Simulation summary

At the r2SCAN+rVV10 level, an α-In2Se3-type single layer of GaInSe2Te whose five atomic planes run Se, Ga, Te, In, Se from the bottom up (the polar form is the one with its fourfold metal below, uniform polarization reversal at fixed lattice, at the transition state) (remark: not checked against measurements; rough, as the gap is nearly or fully closed) shows an In–Te bond length at 4-coordinated In of 2.71 Å.